We ran PBEsol on cubic lanthanum scandate and found that its energy relative to the I4/mcm phase is 150.2 meV atom⁻¹. When rhombohedral LAO (R3̄c) is calculated with PBE (remark: doubtful: it includes the strain energy of another functional's geometry), the energy relative to the I4/mcm phase is -0.54 meV atom⁻¹.